In2AlPAs2 (space group Cm, no. 8), at 4 GPa by HSE06@PBE => calculated minimum direct energy gap 1.502 eV
SrCaAsBr (space group P4/mmm, no. 123) by PET-MAD-S 1.6 (machine-learned potential) (remark: without LO-TO splitting) => top zone-centre optical mode 182 cm^-1
SrPt3O6 (space group Cmmm, no. 65) by rev-vdW-DF2 => density of electronic states g(E) within roughly 0.2 eV on either side of the Fermi level 0.155 states/eV per atom
beta-MoSi2 (space group P6222), +3.6% biaxial strain in the (0001) plane, other dimensions held by WC (remark: doubtful: the gap is so narrow that the bands may be crossed or inverted) => calculated energy gap 0.07 eV
In4As3P (space group P-43m), +0.75% uniaxial strain along [001] by GGA-PBEsol => mean atomic volume 27.6 A^3/atom
TaW3S2Se6 (space group Pm, no. 6), +0.75% uniaxial strain along [001] by PBE+D3(BJ) => a-axis lattice constant 5.686 Å, lattice parameter b 3.280 Å, unit-cell edge length c 12.61 Å, mass per unit volume 8.972 g/cm3, mean nearest-neighbour distance 2.502 Å, min. S–1NN distance 2.426 Å
MnFe3 (space group Pm-3m, no. 221) by GGA-PBEsol (remark: doubtful) => total magnetic moment per atom 0.29 μB per atom
Ga6N5P (space group Cm), +3% biaxial strain in the (001) plane by GGA-PBEsol => longest center-to-vertex distance in the N coordination polyhedron 2.064 Å, perpendicular strain ε_⊥ along the (001) normal -2.234 %
CaMnTe2 (space group C2/m), -0.75% uniaxial strain along [010] by revPBE => calculated energy gap 0.86 eV
cuprous bromide (CuBr) (space group P6_3mc, no. 186), on the lattice of CuCl by HSE => calculated minimum direct energy gap 2.412 eV; vs expt.: unstrained CuBr (γ, cubic, F-43m): band gap 3.08 eV (direct, at low temperature)
BiRuO3 (space group R3c), +2% biaxial strain in the (0001) plane by GGA-PBEsol => mean atomic volume 12.0 A^3/atom
RuCoAl2 (space group Fm-3m, no. 225), -2.4% uniaxial strain along [111] by r²SCAN => mean atomic volume 12.2 A^3/atom
ordered Zn0.75Cd0.25F2 (space group Pm-3m, no. 221) by PBE+D3 => formation energy from the elements -2.34 eV per atom
In3BP4 (space group P-43m, no. 215) by PBE+D3 => calculated minimum direct energy gap 1.000 eV
CaCuO2 (space group P4/mmm) by PW91 => mean atomic volume 12.0 A^3/atom
ScGa2AlO6 (space group R3, no. 146) by GGA-PBEsol => mean atomic volume 9.8 A^3/atom